Simulation summary

We ran PBEsol on TiNiAl4 (space group Amm2) and found that its calculated VBM–CBM gap is 0.00 eV.